Simulation summary

At the ωB97X-D3(BJ) level, the transition state for conversion of Ta(OH)₂F₃ and H₂O into Ta(OH)₃F₂ and HF by homogeneous vapor-phase protonolysis (on the S = 0 spin surface) shows an unsigned imaginary frequency νi of 183 cm⁻¹ and an overall charge on the first reactant's atoms by Hirshfeld (stockholder) partitioning of -0.04 e. At the r²SCAN+rVV10 level, a shorted capacitor of polar (Pca21) Hf0.5Zr0.5O2 (001) between Si-ended CoSi2(001) electrodes (8 cation planes thick, ordered alloy, fluorite-type CoSi2 strained to fit the film, abrupt single-domain model, polarization counted from cubic fluorite, with 1/2 F added for each outermost cation at its top interface, polarized away from the top interface) (remark: not checked against measurements; the electrode is strained by up to 5.1%; an electrode reconstructed) shows a ΔΦBn (top interface, vs. stoichiometric interface) of 0.00 eV. According to optB86b-vdW, an antiparallel CdCl₂/GaSe heterobilayer with AbbA BaC stacking (CdCl₂ on top) (stacking written from the bottom layer up, anion sites capitalized, lattice mismatch fully accommodated by strain) (remark: not checked against measurements; sensitive to the choice of valence shells) has an interlayer gap Δz between the interfacial atomic planes of 3.135 Å. At the optB88-vdW//rev-vdW-DF2 level, the cyclo[CH₂CH₂CHCHCH] surface species on rhodium (100) (remark: the same calculation in rev-vdW-DF2 missed its lab check) shows a reaction energy of formation from gaseous CH₄ and gaseous H₂ of 3.41 eV. At the r2SCAN level, N on O's site next to Zn on Ga's site in InGaZnO4 in P2/m (with its cations ordered, on the O site with 2 Ga + 2 Zn neighbours at a mean 1.99 Å, net spin 2 μB at charge 0 and 1 μB at charge -1, in a metastable form at charge -1) (remark: one charge is never the lowest (negative U); the pair isn't bound at some charges; this method missed its lab check) shows a transition level ε(-1/0) measured from the VBM of 0.63 eV and a transition level ε(-1/0) measured down from the CBM of 1.16 eV. At the rev-vdW-DF2//r²SCAN+rVV10 level, Cl-covered Ir(100) at a coverage of 6.8 Cl atoms/nm², starting from the clean surface (1.18 nm² surface cell) (remark: r2SCAN+rVV10 missed its lab check on level shifts) shows a WF of 5.49 eV and a work function change relative to the unmodified surface of -0.32 eV. At the PBEsol on r²SCAN geometries level, Re impurity in ZrN in #225 (Δμi ≤ 0 and vacancy E_f ≥ 0 as the only bounds on the rich limits, no limits from other compounds) (remark: not checked against measurements) shows an equilibrium interstitial diffusion activation energy Q in the Zr-rich limit, measured from its lowest-energy site of 7.08 eV and an equilibrium interstitial diffusion activation energy Q in the N-rich limit, measured from its lowest-energy site of 10.06 eV. At the DD-PBE0 on HSE06 geometries level, the complex formed by zinc at the gallium position and an arsenic vacancy defect in GaAs (charge +1, spin 1/2, about Cs symmetry, nucleus: As with 4 Ga at 2.45 to 2.46 Å, 6.19 Å from the atom with the most spin) (remark: this charge is never the stable one; the isotropic part lacks core polarization) shows an A_iso(⁷⁵As) of 26.8 MHz and a ⁷⁵As anisotropic HFCC (A∥ − A_iso)/2 of 4.38 MHz. According to PBEsol on r²SCAN geometries, Pt migration by the vacancy mechanism in ZrSi2 in Cmcm (on Si's site, paired with a vacancy of Si, axes c < a < b) (remark: not checked against measurements; activation energies built on it missed their lab check) has a migration energy along [001] of 1.82 eV, an upper bound on Em for in-plane migration in (010) of 1.87 eV, an upper-bound activation energy for migration in three dimensions of 2.33 eV and a maximum saddle-point energy of the dopant-moving jumps, with the lowest dopant–vacancy pair as zero of 1.69 eV. According to PBEsol on HSE06 geometries, technetium at the germanium position in argutite (GeO₂) (charge +1, spin 1, about C2h symmetry, nucleus: Ge with 6 O at 1.87 to 1.95 Å, 3.48 Å from the atom with the most spin, mean of 2 alike) (remark: the ground state is unsure) has a germanium-73 quadrupole coupling constant (QCC) of 17.5 MHz and a local spin population from Voronoi analysis of 0.005 electrons. According to RPBE//rev-vdW-DF2, OH on C₆H₆-precovered Mo(321) (1.2 C₆H₆/nm²) (surface cell area 1.67 nm²) (remark: the same calculation in rev-vdW-DF2 missed its lab check on clean surfaces) has a reaction energy of formation from gaseous H₂O and gaseous H₂ of -1.30 eV. According to LAK on r²SCAN geometries, an O atom (bonded to 2 In and 1 Zn; 2.83 Å from the defect) at an O vacancy (charge +2; the missing O was bonded to 3 In and 1 Zn; nearest metals In at 2.3 Å, In at 2.3 Å, In at 2.6 Å, Zn at 2.7 Å and In at 3.3 Å) in a-InZnO (In:Zn = 2:1) (remark: such values missed their lab check; a learned potential made the glass; includes a lasting rearrangement of the glass) has a ¹⁷O quadrupolar coupling constant C_Q of 3.77 MHz. At the ωB97X-D3(BJ) level, gaseous GaCl2(hmds) (name: (bis(trimethylsilyl)amido)dichlorogallium) shows a central atom–ligand distance d(Ga–Cl) of 2.131 Å, a Ga-N internuclear distance of 1.813 Å, a Cl–Ga–Cl interatomic angle of 115 deg, a min ∠Cl-Ga-N of 122 deg and a maximum Cl-Ga-N angle of 123 deg. At the r²SCAN+rVV10 level, the etch step HF(g) → F (on 1 Zr) + H (on 1 O), with the surface's Zr-O formed, and Zr-O parted (HF splitting its H-F bond, starting over Zr and O) on pristine monoclinic ZrO₂(001) (1.07 nm² surface cell) (remark: the surface is metastable, as it has a lower form) shows a theoretical electronic band gap of the thin slab prior to the step, with surface states included of 3.98 eV and a theoretical thin-slab band gap including surface states with the products adsorbed of 3.95 eV. According to r2SCAN, a Ga atom (bonded to 4 O; 3.85 Å from the defect) at an O vacancy (charge 0; the missing O was bonded to 2 Ga and 1 Zn; nearest metals Ga at 1.7 Å, Zn at 1.7 Å, Ga at 2.4 Å, Ga at 3.2 Å and Ga at 3.5 Å) in amorphous Ga-Zn oxide (Ga:Zn = 2:1) (remark: not checked against measurements; a learned potential made the glass; with the core hole its sign may differ) has a Ga 1s binding energy shift without final-state effects, relative to the Ga average in the defect-free film of 0.56 eV and an initial-state ΔBE(Ga 1s) vs. the same atom without the defect of 0.19 eV. At the LDA on r²SCAN+rVV10 geometries level, a zero-bias MIM junction of FE Hf₀.₅Zr₀.₅O₂(111) (Pca2_1) with Ru(0001) on both sides (6 cation planes thick, ordered alloy, hcp Ru strained to fit the film, abrupt single-domain model, polarization counted from cubic fluorite, with Mo in place of all the outermost cations and 1 O added for each outermost cation at its top interface) (remark: not checked against measurements; rough, as the potential in the film isn't linear; such voltages were far off in lab checks, mostly with the wrong sign) shows a Vbi at D = 0 (top electron barrier minus bottom) of 0.33 V.